DFT results

DFT (r2SCAN) run on GaSb in F-43m, no. 216, compression ∥ [110], all other σij = 0 finished: Ga-Sb bond length (most elongated or least shortened bond) under a compressive strain of 10% = 2.642 Å, Ga-Sb bond length (most elongated or least shortened bond) under a compressive strain of 12% = 2.640 Å, Ga-Sb bond length (most elongated or least shortened bond) under a compressive strain of 14% = 2.639 Å, Ga-Sb bond length (most elongated or least shortened bond) under a compressive strain of 14.6% = 2.638 Å, Ga-Sb bond length (most elongated or least shortened bond) under a compressive strain of 16% = 2.644 Å